We ran r²SCAN on a Ga atom (bonded to 5 O; 3.12 Å from the defect) at interstitial H (charge +1; as a hydroxyl; nearest metals Zn at 2.4 Å, In at 2.5 Å, In at 2.8 Å, Ga at 2.9 Å and Zn at 2.9 Å) in In-Ga-Zn oxide (amorphous, 1:3:2 metal atomic ratio) (remark: such values missed their lab check; a learned potential made the glass; the sign means little, as η is near 1) and found that its ⁷¹Ga QCC (C_Q) is 12.2 MHz and its electric field gradient asymmetry parameter is 0.93.